crystal  case  functional  remark  result
alpha-cristobalite SiO<sub>2</sub> (101) surface, single silanol coverage 4.9 /nm²  reaction O-Sb(NMe2)2* + H2S → O-Sb(NMe2)(SH)* + HNMe2 (co-reactant's ligand exchange; following O-H* + Sb(NMe2)3 → O-Sb(NMe2)2* + HNMe2; the grafted Sb is bonded to one O of the surface), 1.63 nm² surface cell  ωB97M-V//r²SCAN+rVV10 with a CCSD(T) cluster correction  r2SCAN+rVV10 missed its lab check on barriers  transition-state energy relative to the adsorbed state 0.41 eV; relative energy of the transition state (zero = separated reactants) 0.03 eV; E<sub>a</sub>,rev (from adsorbed products) 0.78 eV; overall energy barrier including desorption (largest rise from any state to a later one) 0.41 eV
Si(100) 2×1 with both atoms of every dimer bearing one Cl  etch step (*Si)2(*SiCl)SiCl + H(g) → (*Si)(*SiCl)SiHCl + *Si• (H• breaking the Si-Si back bond), 1.18 nm² surface cell  r²SCAN+rVV10  this method missed its lab check on barriers; semilocal DFT tends to lower or remove radicals' barriers; the saddle may be that of another motion  ΔE‡ relative to the adsorbed state 0.00 eV; apparent activation barrier relative to the separated reactants -0.07 eV; reverse barrier 0.83 eV; effective barrier, defined as the largest rise from any state to a later state 0.00 eV
clean Ge(001)-(2×1) apart from the reaction site  reaction BCl* → B* + Cl* (decomposition of an adsorbed fragment; the group's Cl moves to a surface Ge atom that is two bonds from its site) bridging the two atoms of one dimer (Ge and Ge), 2.56 nm² surface cell  rev-vdW-DF2//r²SCAN+rVV10  r2SCAN+rVV10 missed its lab check on barriers  activation energy barrier (E<sub>a</sub>) 1.08 eV; reverse barrier 0.99 eV